DFT results

oxidative addition reaction CoCl2 + NH3 → CoH(NH2)Cl2 in the gas phase by ωB97X-D3(BJ) (remark: a species has a lower, rearranged form; a species is a high-lying doublet, not what would really form) → q(Co) (Hirshfeld, product) 0.29 e
oxidative addition reaction Co(CO)2(NO) + SiH2Cl2 → CoH(SiHCl2)(CO)2(NO) in the gas phase by ωB97X-D3(BJ) (remark: spin-contaminated; the bond is only partly broken in the product) → q(Co) (Hirshfeld, product) -0.04 e